First-principles data

formula	symmetry	case	functional	V/N [Å^3/atom]
K2Pt3Se4	Fmmm	-	BEEF-vdW	27.7
Pb3SnS4	C2/m	-0.75% biaxial strain in the (001) plane	SevenNet-l3i5 (machine-learned potential)	26.4